compound & case & theory & remark & quadrupole coupling C_Q of ¹⁷O [MHz] \\
\hline
amorphous In-Ga-Zn-O (In:Ga:Zn = 1:3:6) & O atom (bonded to 1 Ga and 2 Zn; 3.85 Å from the defect) at an O vacancy with one H 4.2 Å away (charge -1; as H on metal; the missing O was bonded to 1 Ga and 3 Zn; the metals nearest to the vacant site are Zn at 1.4 Å, Zn at 1.4 Å, Zn at 1.6 Å, Zn at 3.4 Å and Zn at 3.4 Å) & LAK on r2SCAN geometries & such values missed their lab check; a learned potential made the glass; metals trap two of the electrons, and in HSE06 such forms are almost never as stable as charge +1 & 5.20 \\
amorphous In-Ga-Zn-O (In:Ga:Zn = 1:4:1) & O atom (bonded to 1 In, 1 Ga and 1 Zn; 3.85 Å from the defect) at an O vacancy (charge +2; the missing O was bonded to 1 In and 3 Ga; nearest metals Ga at 2.1 Å, Ga at 2.2 Å, Ga at 2.3 Å, In at 2.5 Å and Ga at 3.1 Å) & LAK on r2SCAN geometries & such values missed their lab check; a learned potential made the glass; includes a lasting rearrangement of the glass & 4.90 \\
amorphous In-Ga-Zn-O (In:Ga:Zn = 1:1:2) & O atom (bonded to 2 In and 1 Ga; to 1 In and 2 Ga without the defect; 3.15 Å from the defect) at an O vacancy (charge 0; the missing O was bonded to 1 In and 2 Zn; nearest metals Zn at 1.9 Å, Zn at 2.0 Å, Ga at 2.7 Å, In at 2.7 Å and Zn at 3.5 Å) & LAK on r2SCAN geometries & such values missed their lab check; a learned potential made the glass & 3.89 \\
amorphous Ga-Zn oxide (Ga:Zn = 5:1) & O atom (bonded to 3 Ga; 2.92 Å from the defect) at interstitial H (charge -1; as H on metal; nearest metals Ga at 1.5 Å, Zn at 2.1 Å, Ga at 2.5 Å, Ga at 2.8 Å and Ga at 2.9 Å) & HSE06 on r2SCAN geometries & such values missed their lab check; a learned potential made the glass; usually not the lowest form at this charge & 5.32 \\